## hexagonal Gd2O3 (P-3m1), (0001) surface, 17.5 Å film
HSE06 hybrid DFT results
CBM depth below vacuum: 1.69 eV
measured: Gd2O3 (Ia-3): electron affinity 2.5 eV

## rhombohedral InSbSTe2 (R3m), two-dimensional (2D) nanosheet, 2-layer slab
DFT-LDA results
remark: doubtful
CBM depth below vacuum: 5.48 eV

## orthorhombic SnS(110) surface (Pnma), 9.5 Å thick film
MS2 results
CBM depth below vacuum: 4.39 eV
measured: SnS (Pnma): electron affinity 3.65 eV (single crystal, 300 K, XPS and IPES)

## PbSnSSe (R3m), (11-20) surface, 10.5 Å film
DFT (PBEsol) results
CBM depth below vacuum: 3.92 eV

## BiSbSe2Te, two-dimensional (2D) nanosheet
r2SCAN+D3(BJ)-ATM results
CBM depth below vacuum: 4.75 eV

## AlSb(110) surface, 8.7 Å thick film
r2SCAN meta-GGA results
CBM depth below vacuum: 4.18 eV
measured: electron affinity 3.6 eV (single crystal, (110) face, 300 K)

## monoclinic ordered GeS0.25Se0.25Te0.5 (Pm), two-dimensional (2D) nanosheet, 2-layer slab
rev-vdW-DF2 results
remark: doubtful
CBM depth below vacuum: 4.38 eV

## ordered PtS0.25Se1.75, two-dimensional (2D) nanosheet
DFT (PBE) results
remark: doubtful
CBM depth below vacuum: 4.29 eV

## trigonal Ga2InSb3(11-20) surface (P3m1), 4.4 Å thick film
revPBE+D3 results
CBM depth below vacuum: 3.44 eV

## ordered In0.5Ga0.5Se0.5Te0.5, two-dimensional (2D) nanosheet
PW91 results
remark: doubtful
CBM depth below vacuum: 4.59 eV

## CsCl, (110) thin film, around 14 Å in thickness
PBE0+D3(BJ)-ATM results
CBM depth below vacuum: 0.47 eV

## trigonal Mg3P2(11-20) surface (P-3m1), 12.4 Å thick film
vdW-DF-cx results
CBM depth below vacuum: 3.11 eV